* trigonal SiGe (#156), -0.8% biaxial strain parallel to (0001): DFT (PBE) strain along the (0001) plane normal 0.267 %
* hexagonal tantalum molybdenum sulfide TaMo₃S₈ (#187), -1% biaxial strain parallel to (0001): r2SCAN+D3(BJ) strain along the (0001) plane normal 0.325 %
* La3Ir8Ag (R3m), -0.75% biaxial strain in the (0001) plane: DFT (PBEsol) strain along the (0001) plane normal 0.606 %
* trigonal W₃SnSSe₇ (#156), -2.4% biaxial strain parallel to (0001): PBE+D3(BJ) strain along the (0001) plane normal 3.249 %
* trigonal indium aluminum nitride InAlN₂ (#156), +0.5% biaxial strain parallel to (0001): DFT (PBEsol) strain along the (0001) plane normal -0.293 %
* trigonal Si₃As₄ (#159), -1.2% biaxial strain parallel to (0001): DFT (PBEsol) strain along the (0001) plane normal 0.702 %
* ferroelectric LiTaO3 (R3c), -2.4% biaxial strain in the (0001) plane: DFT (PBE) strain along the (0001) plane normal 1.509 %
* rhombohedral aluminum hafnium carbide Al₄Hf₃C₆ (#166), -2.25% biaxial strain parallel to (0001): DFT (PBEsol) strain along the (0001) plane normal 1.019 %
* MoSeTe (P-3m1), +0.5% biaxial strain in the (0001) plane: rev-vdW-DF2 strain along the (0001) plane normal -0.242 %
* hexagonal magnesium zinc selenide MgZnSe₂ (#186), +1.2% biaxial strain parallel to (0001): DFT-LDA strain along the (0001) plane normal -0.941 %
* MgZn2O3 (P-3m1), +4.5% biaxial strain in the (0001) plane: DFT (PBEsol) strain along the (0001) plane normal -3.161 %
* Al2InGa3As6 (P31m), +0.8% biaxial strain in the (0001) plane: DFT (PBEsol) strain along the (0001) plane normal -0.350 %
* rhombohedral lanthanum gallium oxide, -0.75% biaxial strain parallel to (0001): DFT (PBEsol) strain along the (0001) plane normal 0.530 %
* LiGaGe (P63mc), +1% biaxial strain in the (0001) plane: DFT (PBEsol) strain along the (0001) plane normal -0.354 %
* alpha-germanium(II) telluride (#160), -1.5% biaxial strain parallel to (0001): DFT (PBEsol) strain along the (0001) plane normal 1.412 %
* SnReSSe3 (P3m1), -1% biaxial strain in the (0001) plane: PBE+D3(BJ) strain along the (0001) plane normal 1.156 %
* trigonal tungsten molybdenum telluride WMoTe₄ (#164), +1.5% biaxial strain parallel to (0001): rev-vdW-DF2 strain along the (0001) plane normal -0.856 %
* trigonal calcium cadmium zinc oxide CaCdZnO₃ (#156), -3% biaxial strain parallel to (0001): DFT (PBEsol) strain along the (0001) plane normal 3.181 %
* trigonal indium gallium selenide InGa₃Se₄ (#156), +1% biaxial strain parallel to (0001): PBE+D3(BJ) strain along the (0001) plane normal -0.682 %
* trigonal Bi₆TeSe₅ (#156), +1% biaxial strain parallel to (0001): PBE+D3(BJ) strain along the (0001) plane normal -1.159 %
* trigonal niobium molybdenum nitride NbMoN₂ (#164), -0.8% biaxial strain parallel to (0001): DFT (PBE) strain along the (0001) plane normal 0.381 %
* rhombohedral Y-Fe compound YFe₃ (#166), +1.6% biaxial strain parallel to (0001): DFT (PBE) strain along the (0001) plane normal -0.984 %
* ilmenite-type zinc tin trioxide (#148), +3% biaxial strain parallel to (0001): DFT (PBEsol) strain along the (0001) plane normal -2.673 %
* W2NbCrN4 (P3m1), -1% biaxial strain in the (0001) plane: r2SCAN meta-GGA strain along the (0001) plane normal 0.512 %